Calculated properties

180° wall with an (100) wall plane in the polar o-phase (Pca2_1) of ZrO2, tetragonal pattern kept, polar layers shifted by half a cell, -1% biaxial strain perpendicular to the polar axis by r2SCAN+rVV10 → mean bond length dav of Zr away from the domain wall 2.151 Å, mean bond distance around Zr atoms at the domain wall 2.198 Å, average Zr bond length at the saddle point of domain-wall motion 2.193 Å